Computed values

Q: What does r2SCAN give for Tl2NbBr4I2 (I4/mmm)?
A: The density of states N(E) averaged over approximately EF ± 0.2 eV is 0.938 states/eV per atom.

Q: What does HSE06 give for RbCuMgS2 (Cmme)?
A: The calculated Eg^dir is 3.556 eV.

Q: What does PBEsol give for Cd4Sn4Se7Te (Pmm2) (fixed Cd4Zn4Se7Te cell)?
A: The average nearest-neighbor distance is 2.634 Å and the mean Sn-site bond distance (CN = 4) is 2.773 Å.

Q: What does r2SCAN give for SbS (P63/mmc)?
A: The bulk modulus is 69 GPa.

Task: estimate the r2SCAN result for BaSrZr2O6 (Imm2) (-1% uniaxial strain along [100]).
Answer: length of lattice vector a 5.834 Å, lattice constant b 8.304 Å, lattice parameter c 5.925 Å, density ρ 5.824 g cm⁻³, average nearest-neighbor distance 2.201 Å and d_min(O–first shell) 2.088 Å

Task: estimate the PET-MAD-S 1.6 (machine-learned potential) result for Pb2SnHgTe4 (Cmmm).
Answer: modulus of rigidity (Hill average) 15.74 GPa, Young's modulus E in the Hill approximation 41.63 GPa, Poisson's ratio (Hill) 0.322, longitudinal sound velocity vl (polycrystalline) 2.770 km s⁻¹, polycrystalline transverse sound velocity 1.418 km s⁻¹ and ΘD (elastic) 147.5 K

Task: estimate the HSE06 result for Sc4CdCu2Zn (R-3m) ((0001)-plane biaxial strain: -1.5%).
Answer: density of states N(E) averaged over approximately EF ± 0.2 eV 0.566 states/eV per atom, elastic strain energy 4.875 meV/atom and direction-averaged in-plane stress σip (positive for tension) -2.880 GPa

Q: What does PBEsol give for CuAlO2 (I-42d)?
A: The density of states N(E) averaged over approximately EF ± 0.2 eV is 0.528 states/eV per atom.